1. Nd3N2Cl(0001) slab (P63/mmc): r2SCAN+rVV10 γ_surf 0.7 J/m²
2. Sc3Te2Se2(31-1) slab (C2/m): DFT (r2SCAN) γ_surf 0.4 J/m²
3. CuMnHfS4 (Imma), (001) surface: DFT (r2SCAN) γ_surf 0.5 J/m²
4. As2TeSe2(100) slab (C2/m): r2SCAN+rVV10 γ_surf 0.2 J/m²